Q: What does HSE06 give for carbon-site chlorine complexed with carbon-site nitrogen (Cl<sub>C</sub>–N<sub>C</sub>) in 4H-SiC (4H polytype, charge -1, spin 1/2, on the hexagonal site of C and the hexagonal site of C, about C1 symmetry, nucleus: C with 4 Si at 1.83 to 1.89 Å, 1.83 Å from the atom with the most spin) (remark: rough, as it's sensitive to the k-mesh)?
A: The smallest-magnitude principal component of the carbon-13 HFC tensor is 26.7 MHz, the A(¹³C) principal value (second largest in magnitude) is 27.0 MHz, the largest-magnitude principal component of the carbon-13 HFC tensor is 33.1 MHz and the core contribution to A<sub>iso</sub>(¹³C) is -0.39 MHz.